Simulation summary

Task: estimate the HSE06 result for an O vacancy in the near-interface region of SiO2 on polar-face 4H-SiC (3.1 Å into the amorphous SiO2 from interface 1, the Si face (0001) of 4H-SiC against SiO2) (remark: one site in one model; shallow levels aren't counted).
Answer: favoured charge state with the Fermi energy at the 4H-SiC VBM 2 e and stable charge state for EF at the 4H-SiC conduction band minimum 0.00 e